DFT results

Crystal & Symmetry & Case & Theory & Remark & Result \\
\hline
IrCu & P$\bar{6}$m2, No. 187 & neutral Cu vacancy defect, in the iridium-rich limit, using a cell of 36 atoms & PET-MAD-S 1.6 (machine-learned potential) & - & defect formation enthalpy ΔH$_{f}$ 1.5 eV \\
SnSi$_{2}$ (11$\bar{2}$0) surface & P3m1, No. 156 & H-capped slab of thickness 4.1 Å & MACE-MPA-0 (machine-learned potential) & - & E$_{surf}$ with the bulk solid and H$_{2}$ molecules as reference states 0.089 J/m^2 \\
BaSrTi2O6 & I4mm & neutral Ba vacancy, 40-atom cell, from the pure elements & DFT-PBE & - & defect formation enthalpy ΔH$_{f}$ 8.4 eV \\
gray tin (Sn) & - & neutral Cu interstitial defect, 32-atom supercell, referenced to the pure elements & vdW-DF2 & doubtful & defect formation enthalpy ΔH$_{f}$ 1.3 eV \\